Computed values

At the r2SCAN level, interstitial hydrogen in amorphous indium zinc oxide (In:Zn = 2:1) (charge +1, as a hydroxyl whose O is bonded to In at 2.11 Å, In at 2.28 Å, with the next O 1.71 Å from H) (remark: a learned potential made the glass; this method's wavenumbers just missed their lab check) shows a harmonic wavenumber of the O–H stretching mode of 3124 cm⁻¹, an O–H bond distance of 0.994 Å and a Bader charge of H of 0.61 e.
At the r2SCAN level, hydrogen interstitial (H_i) in a-In-Ga-Zn-O with In:Ga:Zn = 2:3:1 (charge +1, as a hydroxyl whose O is bonded to Ga at 1.83 Å, Ga at 2.13 Å, with the next O 1.59 Å from H) (remark: a learned potential made the glass; this method's wavenumbers just missed their lab check) shows a harmonic wavenumber of the O–H stretching mode of 2980 cm⁻¹, an O–H bond distance of 1.000 Å and a Bader charge of H of 0.62 e.
At the r2SCAN level, hydrogen interstitial (H_i) in a-In-Ga-Zn-O with In:Ga:Zn = 1:3:6 (charge +1, as a hydroxyl whose O is bonded to Zn at 1.97 Å, In at 2.14 Å, with the next O 2.25 Å from H) (remark: a learned potential made the glass; this method's wavenumbers just missed their lab check) shows a harmonic wavenumber of the O–H stretching mode of 3649 cm⁻¹, an O–H bond distance of 0.970 Å and a Bader charge of H of 0.58 e.
According to r2SCAN, interstitial H in amorphous InGaZnO4 (charge -1, as a hydroxyl whose O is bonded to Zn at 1.91 Å, In at 2.11 Å, Zn at 2.40 Å, with the next O 1.64 Å from H) (remark: a learned potential made the glass; this method's wavenumbers just missed their lab check) has a harmonic wavenumber of the O–H stretching mode of 3054 cm⁻¹, an O–H bond distance of 0.998 Å and a Bader charge of H of 0.62 e.
According to r2SCAN, hydrogen interstitial (H_i) in a-In-Ga-Zn-O with In:Ga:Zn = 1:4:1 (charge +1, as a hydroxyl whose O is bonded to Zn at 2.01 Å, In at 2.27 Å, In at 2.62 Å, with the next O 2.46 Å from H) (remark: a learned potential made the glass; this method's wavenumbers just missed their lab check) has a harmonic wavenumber of the O–H stretching mode of 3693 cm⁻¹, an O–H bond distance of 0.970 Å and a Bader charge of H of 0.57 e.
At the r2SCAN level, interstitial hydrogen in amorphous indium zinc oxide (In:Zn = 1:2) (charge +1, as a hydroxyl whose O is bonded to Zn at 2.02 Å, In at 2.15 Å, In at 2.26 Å, with the next O 1.65 Å from H) (remark: a learned potential made the glass; this method's wavenumbers just missed their lab check) shows a harmonic wavenumber of the O–H stretching mode of 2966 cm⁻¹, an O–H bond distance of 1.003 Å and a Bader charge of H of 0.61 e.
According to r2SCAN, interstitial H in amorphous In-Ga-Zn oxide (In:Ga:Zn = 5:1:3) (charge +1, as a hydroxyl whose O is bonded to Zn at 2.02 Å, Zn at 2.03 Å, Zn at 2.08 Å, with the next O 1.72 Å from H) (remark: a learned potential made the glass; this method's wavenumbers just missed their lab check) has a harmonic wavenumber of the O–H stretching mode of 3110 cm⁻¹, an O–H bond distance of 0.997 Å and a Bader charge of H of 0.61 e.
At the r2SCAN level, interstitial H in amorphous In2O3 (charge +1, as a hydroxyl whose O is bonded to In at 2.14 Å, In at 2.25 Å, with the next O 1.84 Å from H) (remark: a learned potential made the glass; this method's wavenumbers just missed their lab check) shows a harmonic wavenumber of the O–H stretching mode of 3260 cm⁻¹, an O–H bond distance of 0.989 Å and a Bader charge of H of 0.61 e.